First-principles data

DFT-PBEsol gives a neutral Al interstitial in BaMg7Al5 (space group Cm) (26-atom cell, from the pure elements) a formation energy of 1.31 eV.

DFT-r2SCAN gives a neutral Ti monovacancy (V_Ti) in AlPt2Ti (space group P4/mmm, #123) (referenced to the elemental phases, 48 atoms per supercell, biaxial ε∥ = -1% in (001)) a formation energy of 1.71 eV.

DFT-HSE06 predicts that CdSn2Te3 (space group I4/mmm, #139) has a density of states within about 0.4 eV of the Fermi level of 0.146 states/eV per atom.

DFT-r2SCAN gives a neutral S monovacancy (V_S) (site 2 of 6) in NbS6Te2W3 (space group Cm, #8) (pure-element reservoirs, 24-atom supercell) (remark: doubtful: it includes the strain energy of another functional's geometry) a formation energy of 3.27 eV.

MVS predicts that O substituting for N (site 3 of 3) in Ti4CrN5 (space group R-3m) (20% O) has a density of states within about 0.4 eV of the Fermi level of 0.372 states/eV per atom, a spin polarisation near the Fermi level of 3.25 %, a net spin moment of the cell of 2.969 μB and a largest spin moment on one atom of 2.789 μB.

r²SCAN+SOC predicts that an As-for-Si substitution (As_Si) (site 2 of 3) in Ni2Si3V (space group R3m, #160) (1-in-12 replacement) has a substitution energy of 0.81 eV.

DFT-PBEsol gives a Pt-for-Fe substitution (Pt_Fe) (site 3 of 3) in Co2Fe3Pd (space group P4/mmm, #123) (8.33% Pt-doped) a lattice constant a of 2.703 Å, a lattice constant c of 19.53 Å, a mean distance from the doped site to its 14 nearest neighbours of 2.683 Å and a change in volume per atom of 1.421 %.

MACE-MPA-0 (machine-learned potential) predicts that Ba2Pt2InPbGe4 (space group P4mm) has a volume of 24.5 Å³/atom.